According to LDA, triclinic yttrium aluminum indium bromide (Y2AlInBr8) (P-1) (remark: doubtful) has a CBM effective mass of 0.89 m0. According to PBEsol, orthorhombic Ca1 Cl1 Cs1 I3 Rb1 (Imm2) has a CBM effective mass of 0.33 m0. At the r²SCAN level, GaAlAsSb (P3m1) shows a CBM effective mass of 0.16 m0. According to PBEsol, tetragonal potassium sodium oxide (K3NaO2) (P-4m2) has a CBM effective mass of 0.38 m0.